formula & symmetry & functional & bulk modulus B0 [GPa] \\
\hline
Pt₇Cu & Fm3̄m & GFN1-xTB (tight binding) & 174 \\
Mo₂Si₃Ge & Amm2 & PET-OMAD-S (machine-learned potential) & 194 \\